Simulation summary

optB88-vdW//rev-vdW-DF2 gives the elementary step *NH3 → *NH2 + *H on Rh(211) in the presence of 1.7 adsorbed MeCp per nm² (1.78 nm² surface supercell) (remark: the same calculation in rev-vdW-DF2 missed its lab check on clean surfaces' barriers; the layer has a lower arrangement that the search missed) a transition-state energy relative to the adsorbed reactant of 0.99 eV and an E_a,rev (from separately adsorbed products) of 1.52 eV.
RPBE//rev-vdW-DF2 gives the dissociation of adsorbed CHC to adsorbed CH and C on the Ir(111) surface with atomic nitrogen preadsorbed at a coverage of 5.8 nm⁻² (1.03 nm² surface supercell) (remark: the layer rearranges into a higher form than its reference, and a lower one may exist) a transition-state energy relative to the adsorbed reactant of 1.37 eV.
RPBE//rev-vdW-DF2 gives CH3OH(ads) → CH3(ads) + OH(ads) on EtCp-precovered Ru(10-15) (1.8 (EtCp) per nm²) (1.69 nm² surface supercell) (remark: only an estimate, as no saddle converged) a transition-state energy relative to the adsorbed reactant of 0.64 eV and an E_a,rev (from separately adsorbed products) of 1.82 eV.